1. Y5Cu4Al in P4/mmm: OFR2 (remark: doubtful: it includes the strain energy of another functional's geometry) formation energy -0.27 eV per atom
2. Fe5Cd in Cmmm, on the lattice of Fe5Zn: PBEsol mean distance to the nearest neighbour 2.380 Å, mean distance from the Cd site to its 14 nearest neighbours 2.636 Å
3. AuAg4NiSn2 in Amm2: SevenNet-0 (machine-learned potential) formation energy -0.01 eV per atom
4. Fe3Pd in P2/m: PET-OMat-S (machine-learned potential) bulk modulus 154 GPa
5. ZrIrCo4 in F-43m, +0.5% uniaxial strain along [001]: r2SCAN magnetic moment 1.20 μB per atom
6. In2Ga5P7 in R3m: r2SCAN electron effective mass 0.19 electron masses
7. Rh3Cu5 in I-4m2: r2SCAN density of states within about 0.2 eV of the Fermi level 0.931 states/eV per atom
8. MgZnSiAl2 in I4mm, on the lattice of MgZnGaAl2: rMS-RPBEl density of states within about 0.2 eV of the Fermi level 0.405 states/eV per atom
9. CO2 in Pbcn: HSE06+D3 electron effective mass 0.71 electron masses
10. ZrRuCoIn in F-43m: PBEsol formation energy -0.34 eV per atom
11. LiSbSe2 in R-3m: LDA formation energy -0.65 eV per atom
12. Lu3Co2Zn in P4/mmm, on the lattice of Y3Co2Zn: PET-OMat-S (machine-learned potential) elastic constant C44 33.72 GPa, Poisson's ratio (Hill average) 0.298, longitudinal speed of sound in a polycrystal 3.046 km/s, transverse speed of sound in a polycrystal 1.633 km/s, elastic Debye temperature 199.6 K